{"formula": "reaction MoF5* + BH2* → MoF4* + BH2F* on Mo(110) precovered with 23.2 B per nm²", "case": "1.12 nm² of surface per periodic cell", "xc": "optB88-vdW//rev-vdW-DF2", "remark": "the same calculation in rev-vdW-DF2 missed its lab check on clean surfaces' barriers; a ligand has nearly left the adsorbed molecule; an adsorbed state may be short-lived; the barrier may be too low, as DFT didn't follow the whole path; only an estimate, as no saddle converged; further bonds break past the saddle", "ΔE‡ from the separately adsorbed reactants [eV]": 0.78}